* rock-salt scandium phosphide: DFT-r2SCAN superconducting temperature at other mu star (0.10) 0.00 K, superconducting temperature at other mu star (0.16) 0.00 K
* SrAg₅ (space group P6/mmm, #191): DFT-r2SCAN superconducting temperature at other mu star (0.10) 0.00 K, superconducting temperature at other mu star (0.16) 0.00 K
* antiperovskite La₃PbC: DFT-r2SCAN superconducting temperature at other mu star (0.10) 4.8 K, superconducting temperature at other mu star (0.16) 2.6 K
* NiGaSn (space group F-43m, #216): PBEsol + spin-orbit coupling superconducting temperature at other mu star (0.10) 0.19 K, superconducting temperature at other mu star (0.16) 0.00 K
* HfTaN (space group P4/nmm): DFT-r2SCAN superconducting temperature at other mu star (0.10) 6.1 K, superconducting temperature at other mu star (0.16) 3.0 K
* D1a MoNi₄: DFT-r2SCAN superconducting temperature at other mu star (0.10) 0.17 K, superconducting temperature at other mu star (0.16) 0.00 K
* monoclinic Ni₄B₃: DFT-PBEsol superconducting temperature at other mu star (0.10) 0.20 K, superconducting temperature at other mu star (0.16) 0.00 K
* L12 scandium trialuminide: DFT-r2SCAN superconducting temperature at other mu star (0.10) 0.00 K, superconducting temperature at other mu star (0.16) 0.00 K
* TaW₇ (space group P4/mmm, #123): DFT-r2SCAN superconducting temperature at other mu star (0.10) 0.00 K, superconducting temperature at other mu star (0.16) 0.00 K
* Ti₄C₃N (space group R-3m, #166): DFT-r2SCAN superconducting temperature at other mu star (0.10) 0.00 K, superconducting temperature at other mu star (0.16) 0.00 K
* Hf₄CN₃ (space group Pm-3m, #221): DFT-r2SCAN superconducting temperature at other mu star (0.10) 7.8 K, superconducting temperature at other mu star (0.16) 3.7 K
* half-Heusler MgCuBi (space group F-43m): PBEsol + spin-orbit coupling superconducting temperature at other mu star (0.10) 0.00 K, superconducting temperature at other mu star (0.16) 0.00 K
* La8As4Se3S (space group R-3m): DFT-r2SCAN superconducting temperature at other mu star (0.10) 0.00 K, superconducting temperature at other mu star (0.16) 0.00 K
* Hf3Te2 (space group I4/mmm): PBEsol + spin-orbit coupling superconducting temperature at other mu star (0.10) 0.28 K, superconducting temperature at other mu star (0.16) 0.00 K
* HgSb₂ (space group P-3m1, #164): DFT-r2SCAN superconducting temperature at other mu star (0.10) 3.1 K, superconducting temperature at other mu star (0.16) 1.8 K
* KAu₅ (space group P6/mmm, #191): PBEsol + spin-orbit coupling superconducting temperature at other mu star (0.10) 0.00 K, superconducting temperature at other mu star (0.16) 0.00 K
* Cu3Sn (space group P63/mmc): DFT-r2SCAN superconducting temperature at other mu star (0.10) 0.00 K, superconducting temperature at other mu star (0.16) 0.00 K
* ThPd₂Si₂ (space group I4/mmm, #139): DFT-r2SCAN superconducting temperature at other mu star (0.10) 0.64 K, superconducting temperature at other mu star (0.16) 0.00 K
* LaRhIn₅ (space group P4/mmm, #123): DFT-r2SCAN superconducting temperature at other mu star (0.10) 0.00 K, superconducting temperature at other mu star (0.16) 0.00 K
* Zr3Cu4Ge2 (space group P-62m): DFT-r2SCAN superconducting temperature at other mu star (0.10) 0.00 K, superconducting temperature at other mu star (0.16) 0.00 K
* YPtP (space group P-6m2, #187): PBEsol + spin-orbit coupling superconducting temperature at other mu star (0.10) 1.2 K, superconducting temperature at other mu star (0.16) 0.31 K
* HfTiN₂ (space group R-3m, #166): PBEsol + spin-orbit coupling superconducting temperature at other mu star (0.10) 11 K, superconducting temperature at other mu star (0.16) 5.4 K
* HfNb₁₅ (space group Pm-3m, #221): DFT-r2SCAN superconducting temperature at other mu star (0.10) 21 K, superconducting temperature at other mu star (0.16) 16 K
* Ir3Ge7-type molybdenum antimonide: DFT-r2SCAN superconducting temperature at other mu star (0.10) 12 K, superconducting temperature at other mu star (0.16) 8.6 K
* ZrTc2 (space group P63/mmc): DFT-r2SCAN superconducting temperature at other mu star (0.10) 15 K, superconducting temperature at other mu star (0.16) 11 K
* Zr₃AlC (space group Cmcm, #63): DFT-r2SCAN superconducting temperature at other mu star (0.10) 1.1 K, superconducting temperature at other mu star (0.16) 0.18 K
* Ca3Rh8B6 (space group Fmmm): DFT-r2SCAN superconducting temperature at other mu star (0.10) 0.33 K, superconducting temperature at other mu star (0.16) 0.00 K
* WPt (space group Pmma): DFT-r2SCAN superconducting temperature at other mu star (0.10) 0.28 K, superconducting temperature at other mu star (0.16) 0.00 K
* shandite Ni₃Sn₂S₂: DFT-r2SCAN superconducting temperature at other mu star (0.10) 0.44 K, superconducting temperature at other mu star (0.16) 0.00 K
* Sc₅SiSe₄ (space group I4/m, #87): DFT-r2SCAN superconducting temperature at other mu star (0.10) 0.28 K, superconducting temperature at other mu star (0.16) 0.00 K
* Ti₂CdC (space group P6₃/mmc, #194): DFT-r2SCAN superconducting temperature at other mu star (0.10) 0.00 K, superconducting temperature at other mu star (0.16) 0.00 K
* LaFeCoC₂ (space group I-4m2, #119): DFT-r2SCAN superconducting temperature at other mu star (0.10) 0.00 K, superconducting temperature at other mu star (0.16) 0.00 K